Simulation summary

crystal, system, method, remark, result
an α-In2Se3-type monolayer of Ga2SeTe2 (Se-Ga-Te-Ga-Te from the bottom), "the polar form is the one with its fourfold metal below, in the reversed form with its fourfold metal above, on the polar form's lattice", r2SCAN+rVV10, not checked against measurements; the polar form is unstable, "Ga–Se distance, CN(Ga) = 6 2.59 Å; Ga–Te distance, CN(Ga) = 6 2.88 Å; shortest gallium–tellurium distance for 4-coordinate gallium 2.54 Å; largest Ga-Te separation within the 4-atom coordination shell of Ga 2.63 Å"
In-Zn-O in the amorphous phase (In:Zn at. ratio 1:2), "O atom (bonded to 1 In and 3 Zn at 1.96 to 2.13 Å), defect-free, quenched sample 7", DFT (r2SCAN), such values missed their lab check; a learned potential made the glass, nuclear quadrupole coupling constant C_Q of ¹⁷O 4.69 MHz; η_Q 0.15
"rearranged form of amorphous Al2O3 with OH, after replacing 3.6 OH per nm² by Cl", "removal of one surface atom as AlCl3(g), 1.11 nm² cell", RPBE//r2SCAN+rVV10, "not checked against measurements; a rebuilt layer, which a real surface needn't reach; an upper bound; one patch of a glass that a learned potential made", "energy required for removal at the least strongly held site found, any ligands being taken from the surface 4.68 eV"
α-cristobalite SiO2(101) surface with 4.9 single silanol groups/nm², "reaction O-InEt2* + H2O → O-InEt(OH)* + C2H6 (co-reactant's ligand exchange; following O-H* + InEt3 → O-InEt2* + C2H6; the grafted In is bonded to one O and one OH of the surface), 1.63 nm² cell", transition-state theory on r2SCAN+rVV10, this method missed its lab check on barriers, decadic logarithm of the unimolecular rate constant (s⁻¹) for reaction of the adsorbed complex at 300 °C 3.8; decadic logarithm of the unimolecular rate constant (s⁻¹) for reaction of the adsorbed complex at 400 °C 5.0